Simulation summary

formula & symmetry & theory & V/N [Å³/atom] \\
\hline
KTl2CdCl5 & Immm & r²SCAN+rVV10 & 31 \\
C$_{11}$H$_{15}$N$_5$O$_6$ & #4 & r²SCAN+rVV10 & 9 \\
Y$_3$PtAl$_3$Sn$_2$ & #189 & r2SCAN & 22 \\
SmPdGa & #62 & r2SCAN & 20 \\
C20H15ClN2O & P-1 & r²SCAN+rVV10 & 10 \\
Mg2Ag8In & Imm2 & r2SCAN & 18 \\
C16H17NO6 & P-1 & r²SCAN+rVV10 & 9 \\
Sr$_2$Ni$_2$Si & #166 & r²SCAN+rVV10 & 25 \\
CsBaCrH6 & P3m1 & r2SCAN & 16 \\
Mg7Mn & P-6m2 & r2SCAN & 21 \\
VMnCoGe & F-43m & r2SCAN & 12 \\
C17H15N2O2 & Cc & r²SCAN+rVV10 & 9 \\